[r2SCAN] FrK2NbO4 (space group I-42m, no. 121): formation enthalpy = -2.37 eV/atom
[r2SCAN+SOC] Nb4N5 (space group I4/m), Sn substituting for Nb, 1 in 16: average DOS within approximately ±0.4 eV of the Fermi level = 0.202 states/eV per atom
[PBEsol] HfGeSe4 (space group I41/a, no. 88): atomic volume = 22.2 Å3/atom
[HSE06] AgCuGa2Se2Te2 (space group C2, no. 5), tellurium-site antimony, substituted fraction x = 1/10: energy of substitution = 1.49 eV
[HSE06] Ag2CuIn4 (space group C2/m, no. 12) (remark: doubtful: it includes the strain energy of another functional's geometry): formation enthalpy = -0.03 eV/atom
[r2SCAN+D3(BJ)] MnTa2S6 (space group C2/m, no. 12): net magnetization = 0.13 μ_B/atom
[BLYP] Cu2HgI4 (space group P-42m, no. 111), neutral interstitial hydrogen, 28-atom supercell, elemental reference states (remark: doubtful: it includes the strain energy of another functional's geometry): formation energy = 1.04 eV
[r2SCAN] Rh4Pt5Zn (space group P4/mmm, no. 123): lattice constant a = 2.748 angstrom, unit-cell edge length c = 19.13 angstrom, ρ_calc = 16.70 g cm⁻³, mean nearest-neighbour distance = 2.711 angstrom, minimum nearest-neighbour distance = 2.679 angstrom